Calculations on the reaction AlHCl* → AlH* + Cl* on Al-terminated D023-ZrAl₃(110) with harmonic transition-state theory on RPBE//rev-vdW-DF2 yield a log10 of the rate constant of the forward reaction in s⁻¹ at 200 °C of 9.7, a log10 of the rate constant of the forward reaction in s⁻¹ at 300 °C of 10.3, a log10 of the rate constant of the forward reaction in s⁻¹ at 400 °C of 10.7 and a log10 of the reverse rate coefficient in s⁻¹ per surface site at 300 °C, for unit coverages of the reacting species of 10.4.
Calculations on the surface reaction HCOOH(ads) → HCO(ads) + OH(ads) on CH₂CHCH₂-covered Rh(111) (3.0 CH₂CHCH₂ per nm²) (1.01 nm² cell) with harmonic transition-state theory on optB88-vdW//rev-vdW-DF2 (remark: the same calculation in rev-vdW-DF2 missed its lab check on clean surfaces' barriers) yield a log10 of the rate constant of the forward reaction in s⁻¹ at 200 °C of 8.9, a log10 of the rate constant of the forward reaction in s⁻¹ at 300 °C of 9.4 and a log10 of the rate constant of the forward reaction in s⁻¹ at 400 °C of 9.8.
With harmonic transition-state theory on r2SCAN+rVV10//rev-vdW-DF2, we obtain for the reaction AlCpI2* → AlCpI* + I* on Al/Cu-terminated θ-CuAl2(101) (remark: the same calculation in rev-vdW-DF2 missed its lab check on barriers) a log10 of the rate constant of the forward reaction in s⁻¹ at 200 °C of 12.5, a log10 of the rate constant of the forward reaction in s⁻¹ at 300 °C of 12.6, a log10 of the rate constant of the forward reaction in s⁻¹ at 400 °C of 12.6 and a common logarithm of the reaction probability per molecule striking the surface from the gas at 300 °C of 0.0.
With harmonic transition-state theory on r2SCAN+rVV10//rev-vdW-DF2, we obtain for the reaction SiBrCl3* → SiCl3* + Br* on Si-terminated HfSi(210) (axes b < c < a) (remark: the same calculation in rev-vdW-DF2 missed its lab check on barriers; the path may rise further; only an estimate, as no saddle converged) a log10 of the rate constant of the forward reaction in s⁻¹ at 200 °C of 10.1, a log10 of the rate constant of the forward reaction in s⁻¹ at 300 °C of 10.5, a log10 of the rate constant of the forward reaction in s⁻¹ at 400 °C of 10.9, a log10 of the reverse rate coefficient in s⁻¹ per surface site at 300 °C, for unit coverages of the reacting species of -8.7 and a common logarithm of the reaction probability per molecule striking the surface from the gas at 300 °C of -0.1.
Calculations on the reaction Al(CH3CH(CH2)CH3)3Cl* + NiCl* → Al(CH3CH(CH2)CH3)2Cl* + Ni(CH3CH(CH2)CH3)Cl* on Al-terminated NiAl(100) with harmonic transition-state theory on rev-vdW-DF2 (remark: this method missed its lab check on barriers) yield a log₁₀(k1/s⁻¹), forward step, per site with θ = 1 for each adsorbed reactant, T = 200 °C of 4.8, a log₁₀(k1/s⁻¹), forward step, per site with θ = 1 for each adsorbed reactant, T = 300 °C of 6.2, a log₁₀(k1/s⁻¹), forward step, per site with θ = 1 for each adsorbed reactant, T = 400 °C of 7.2 and a log10 of the reverse rate coefficient in s⁻¹ per surface site at 300 °C, for unit coverages of the reacting species of -2.0.
With harmonic transition-state theory on RPBE//rev-vdW-DF2, we obtain for the reaction Ru(acac)2(CO)2* + O* → Ru(acac)2(CO)* + CO2* on Ru(10-15) precovered with 5.9 O per nm² (1.69 nm² cell, acac: acetylacetonate) (remark: the layer rearranges into a higher form than its reference, and a lower one may exist; the search may have missed a lower arrangement of the layer; the barrier may be too low, as DFT didn't follow the whole path; DFT didn't follow the whole path; may be too fast, as any rise to the separated fragments isn't counted) a log₁₀(k1/s⁻¹), forward step, per site with θ = 1 for each adsorbed reactant, T = 200 °C of -5.0, a log₁₀(k1/s⁻¹), forward step, per site with θ = 1 for each adsorbed reactant, T = 300 °C of -1.7 and a log₁₀(k1/s⁻¹), forward step, per site with θ = 1 for each adsorbed reactant, T = 400 °C of 0.6.
Calculations on the reaction MoO2(acac)2* → MoO(acac)2* + O* on Mo(321) precovered with 5.4 CH3 per nm² (1.67 nm² cell, acac: acetylacetonate) with harmonic transition-state theory on optB88-vdW//rev-vdW-DF2 (remark: the same calculation in rev-vdW-DF2 missed its lab check on clean surfaces' barriers; the layer rearranges into a higher form than its reference, and a lower one may exist; the barrier may be far too high, as the path may not begin at the reactant's lowest pose; the search may have missed a lower arrangement of the layer; may be too fast, as any rise to the separated fragments isn't counted) yield a log10 of the rate constant of the forward reaction in s⁻¹ at 200 °C of -2.7, a log10 of the rate constant of the forward reaction in s⁻¹ at 300 °C of 0.2 and a log10 of the rate constant of the forward reaction in s⁻¹ at 400 °C of 2.2.
Calculations on the reaction Me-amd* → CH3NC(CH3)NCH2* + H* on Co/Si-terminated CoSi2(110) (Me-amd: N,N'-dimethylacetamidinate) with harmonic transition-state theory on RPBE//rev-vdW-DF2 yield a log10 of the rate constant of the forward reaction in s⁻¹ at 200 °C of 2.5, a log10 of the rate constant of the forward reaction in s⁻¹ at 300 °C of 4.2, a log10 of the rate constant of the forward reaction in s⁻¹ at 400 °C of 5.4 and a log10 of the reverse rate coefficient in s⁻¹ per surface site at 300 °C, for unit coverages of the reacting species of 3.2.
With harmonic transition-state theory on rev-vdW-DF2, we obtain for the reaction SiClN(C(CH₃)(NCH₃))(CH₃)* ⟶ SiN(C(CH₃)(NCH₃))(CH₃)* + Cl* on a NiSi(010) slab terminated by Ni and Si (cell axes ordered b < a < c) (remark: this method missed its lab check on barriers) a log10 of the rate constant of the forward reaction in s⁻¹ at 200 °C of 8.8, a log10 of the rate constant of the forward reaction in s⁻¹ at 300 °C of 9.7, a log10 of the rate constant of the forward reaction in s⁻¹ at 400 °C of 10.2 and a log10 of the reverse rate coefficient in s⁻¹ per surface site at 300 °C, for unit coverages of the reacting species of 8.2.
Calculations on the reaction C2H4* → 2 CH2* on Al/Cu-terminated η2-CuAl(001) (axes b < c < a) with harmonic transition-state theory on r2SCAN+rVV10//rev-vdW-DF2 (remark: the same calculation in rev-vdW-DF2 missed its lab check on barriers; a much lower path may exist) yield a log10 of the rate constant of the forward reaction in s⁻¹ at 200 °C of -10.6, a log10 of the rate constant of the forward reaction in s⁻¹ at 300 °C of -6.5, a log10 of the rate constant of the forward reaction in s⁻¹ at 400 °C of -3.5, a log10 of the reverse rate coefficient in s⁻¹ per surface site at 300 °C, for unit coverages of the reacting species of -2.8 and a common logarithm of the reaction probability per molecule striking the surface from the gas at 300 °C of -11.5.
Calculations on splitting of SiF(CH₃)₃* into co-products SiF(CH₃)₂* and CH₃* on the (110) face of tungsten with harmonic transition-state theory on rev-vdW-DF2 (remark: this method missed its lab check on barriers; a lower path, on which other bonds change too, may exist; only an estimate, as no saddle converged) yield a log10 of the rate constant of the forward reaction in s⁻¹ at 200 °C of -1.4, a log10 of the rate constant of the forward reaction in s⁻¹ at 300 °C of 0.9, a log10 of the rate constant of the forward reaction in s⁻¹ at 400 °C of 2.5, a log10 of the reverse rate coefficient in s⁻¹ per surface site at 300 °C, for unit coverages of the reacting species of -7.6 and a common logarithm of the reaction probability per molecule striking the surface from the gas at 300 °C of -10.7.
With harmonic transition-state theory on RPBE//rev-vdW-DF2, we obtain for the reaction SiCl3CH3* → CH3* + SiCl3* on Mo/Si-terminated tetragonal MoSi2(110) (remark: DFT didn't follow the whole path) a log10 of the rate constant of the forward reaction in s⁻¹ at 200 °C of -3.4, a log10 of the rate constant of the forward reaction in s⁻¹ at 300 °C of -0.5, a log10 of the rate constant of the forward reaction in s⁻¹ at 400 °C of 1.5, a log10 of the reverse rate coefficient in s⁻¹ per surface site at 300 °C, for unit coverages of the reacting species of 4.0 and a common logarithm of the reaction probability per molecule striking the surface from the gas at 300 °C of -15.8.
With harmonic transition-state theory on RPBE//rev-vdW-DF2, we obtain for the reaction Al(EtCp)(CH3)* → Al(EtCp)* + CH3* on Al/Ir-terminated IrAl(110) (remark: an adsorbate's ring lies on the surface, and has nearly left its metal; close to its periodic image, so may depend on the cell's size; a lower path, on which other bonds change too, may exist; a much lower path may exist) a log10 of the rate constant of the forward reaction in s⁻¹ at 200 °C of -11.4, a log10 of the rate constant of the forward reaction in s⁻¹ at 300 °C of -7.4 and a log10 of the rate constant of the forward reaction in s⁻¹ at 400 °C of -4.6.
Calculations on SiHF(a) → SiF(a) + H(a) on the Ir(100) facet with harmonic transition-state theory on rev-vdW-DF2 (remark: this method missed its lab check on barriers; the saddle is mainly another motion than the bond's breaking) yield a log10 of the rate constant of the forward reaction in s⁻¹ at 200 °C of 12.3, a log10 of the rate constant of the forward reaction in s⁻¹ at 300 °C of 12.3, a log10 of the rate constant of the forward reaction in s⁻¹ at 400 °C of 12.4 and a log10 of the reverse rate coefficient in s⁻¹ per surface site at 300 °C, for unit coverages of the reacting species of -1.8.
Calculations on HCl* dissociation to Cl* + H* on Si-terminated NiSi₂(111) at a preadsorbed Ni density of 15.6 nm⁻² (1.15 nm² cell) with harmonic transition-state theory on RPBE//rev-vdW-DF2 yield a log10 of the rate constant of the forward reaction in s⁻¹ at 200 °C of 11.5, a log10 of the rate constant of the forward reaction in s⁻¹ at 300 °C of 11.5, a log10 of the rate constant of the forward reaction in s⁻¹ at 400 °C of 11.6, a log10 of the reverse rate coefficient in s⁻¹ per surface site at 300 °C, for unit coverages of the reacting species of 8.8 and a common logarithm of the reaction probability per molecule striking the surface from the gas at 300 °C of -2.9.
Calculations on the elementary step CH₃NCCH₂* + * → CH₃N* + CH₂C* on Al-terminated Ni₂Al₃(101̄1) with harmonic transition-state theory on r2SCAN+rVV10//rev-vdW-DF2 (remark: the same calculation in rev-vdW-DF2 missed its lab check on barriers; the barrier may be far too high, as the path may not begin at the reactant's lowest pose) yield a log10 of the rate constant of the forward reaction in s⁻¹ at 200 °C of -3.1, a log10 of the rate constant of the forward reaction in s⁻¹ at 300 °C of -0.2, a log10 of the rate constant of the forward reaction in s⁻¹ at 400 °C of 1.8, a log10 of the reverse rate coefficient in s⁻¹ per surface site at 300 °C, for unit coverages of the reacting species of -7.3 and a common logarithm of the reaction probability per molecule striking the surface from the gas at 300 °C of 0.0.
With harmonic transition-state theory on optB88-vdW//rev-vdW-DF2, we obtain for Me-amd* + H₂O* → HMe-amd* + OH* on the Co(0001) surface (HMe-amd: N,N'-dimethylacetamidine, Me-amd: N,N'-dimethylacetamidinate) (remark: the same calculation in rev-vdW-DF2 missed its lab check on barriers) a log₁₀(k1/s⁻¹), forward step, per site with θ = 1 for each adsorbed reactant, T = 200 °C of 9.1, a log₁₀(k1/s⁻¹), forward step, per site with θ = 1 for each adsorbed reactant, T = 300 °C of 9.4, a log₁₀(k1/s⁻¹), forward step, per site with θ = 1 for each adsorbed reactant, T = 400 °C of 9.6 and a log10 of the reverse rate coefficient in s⁻¹ per surface site at 300 °C, for unit coverages of the reacting species of 9.9.
With harmonic transition-state theory on optB88-vdW//rev-vdW-DF2, we obtain for PtF₆* + B* → PtF₅* + BF* on Pt(111) (remark: the same calculation in rev-vdW-DF2 missed its lab check on barriers) a log₁₀(k1/s⁻¹), forward step, per site with θ = 1 for each adsorbed reactant, T = 200 °C of 8.8, a log₁₀(k1/s⁻¹), forward step, per site with θ = 1 for each adsorbed reactant, T = 300 °C of 9.4, a log₁₀(k1/s⁻¹), forward step, per site with θ = 1 for each adsorbed reactant, T = 400 °C of 9.9 and a log10 of the reverse rate coefficient in s⁻¹ per surface site at 300 °C, for unit coverages of the reacting species of -17.2.
Calculations on SiH₃CH₃* dissociation to SiH₂CH₃* + H* on the (100) face of Ni-terminated δ-Ni₂Si, axes chosen so that b < a < c, carrying 13.4 Si per nm² (1.05 nm² cell) with harmonic transition-state theory on rev-vdW-DF2 (remark: this method missed its lab check on clean surfaces' barriers; the surface itself rearranges) yield a log10 of the rate constant of the forward reaction in s⁻¹ at 200 °C of 6.0, a log10 of the rate constant of the forward reaction in s⁻¹ at 300 °C of 7.0, a log10 of the rate constant of the forward reaction in s⁻¹ at 400 °C of 7.7, a log10 of the reverse rate coefficient in s⁻¹ per surface site at 300 °C, for unit coverages of the reacting species of -3.2 and a common logarithm of the reaction probability per molecule striking the surface from the gas at 300 °C of -4.7.
Calculations on the elementary step Mo(NH₂)(PF₃)₅* → Mo(NH₂)(PF₃)₄* + PF₃* on the Mo/N termination of β-Mo₂N(001) with harmonic transition-state theory on r2SCAN+rVV10//rev-vdW-DF2 (remark: the same calculation in rev-vdW-DF2 missed its lab check on barriers) yield a log10 of the rate constant of the forward reaction in s⁻¹ at 200 °C of 5.1, a log10 of the rate constant of the forward reaction in s⁻¹ at 300 °C of 6.4, a log10 of the rate constant of the forward reaction in s⁻¹ at 400 °C of 7.4 and a log10 of the reverse rate coefficient in s⁻¹ per surface site at 300 °C, for unit coverages of the reacting species of -18.3.
Calculations on the reaction AlH(EtCp)* → AlH* + (EtCp)* on Al/Ru-terminated RuAl(110) with harmonic transition-state theory on RPBE//rev-vdW-DF2 (remark: an adsorbate's ring lies on the surface, and has nearly left its metal) yield a log10 of the rate constant of the forward reaction in s⁻¹ at 200 °C of 9.8, a log10 of the rate constant of the forward reaction in s⁻¹ at 300 °C of 10.5 and a log10 of the rate constant of the forward reaction in s⁻¹ at 400 °C of 11.1.
With harmonic transition-state theory on rev-vdW-DF2, we obtain for the dissociation of adsorbed SiBrI₃ into adsorbed SiI₃ and adsorbed Br on the Si-terminated (021) surface of ZrSi₂ (c < a < b setting) (remark: this method missed its lab check on barriers; an adsorbed state has a lower form, perhaps behind a barrier; the surface itself rearranges; only an estimate, as no saddle converged) a log10 of the rate constant of the forward reaction in s⁻¹ at 200 °C of 11.2, a log10 of the rate constant of the forward reaction in s⁻¹ at 300 °C of 11.2 and a log10 of the rate constant of the forward reaction in s⁻¹ at 400 °C of 11.3.
Calculations on the reaction SiH4* + F* → SiH3* + HF* on Si-terminated MnP-type RhSi(011) (axes b < a < c) precovered with 10.1 F per nm² (1.58 nm² cell) with harmonic transition-state theory on RPBE//rev-vdW-DF2 (remark: the surface itself rearranges; the layer rearranges into a lower form than its reference; an adsorbed state may be short-lived; it may split as it lands; the layer has a lower arrangement that the search missed; the barrier may be too high, as the path starts above the reactants' lowest state; may include a further rebuilding of the surface) yield a log₁₀(k1/s⁻¹), forward step, per site with θ = 1 for each adsorbed reactant, T = 200 °C of -15.9, a log₁₀(k1/s⁻¹), forward step, per site with θ = 1 for each adsorbed reactant, T = 300 °C of -10.8 and a log₁₀(k1/s⁻¹), forward step, per site with θ = 1 for each adsorbed reactant, T = 400 °C of -7.3.
Calculations on Mo(PF₃)* dissociation to Mo* + PF₃* over Si-terminated Mo₅Si₃(110) with harmonic transition-state theory on RPBE//rev-vdW-DF2 (remark: a ligand is bound by another atom than usual) yield a log10 of the rate constant of the forward reaction in s⁻¹ at 200 °C of 1.1, a log10 of the rate constant of the forward reaction in s⁻¹ at 300 °C of 3.2 and a log10 of the rate constant of the forward reaction in s⁻¹ at 400 °C of 4.6.